| Crystal | Space group | Theory | Volume [Å3/atom] |
|---|---|---|---|
| FePd₃ | #12 | DFT (PBE) | 14.7 |
| Al₂InN₃ | #36 | DFT (PBEsol) | 11.9 |
| Cu₂LaBaO₆ | #123 | SevenNet-0 (machine-learned potential) | 12.2 |
| Ti₂SrBaO₆ | #160 | MACE-MPA-0+D3(BJ) (machine-learned potential) | 12.6 |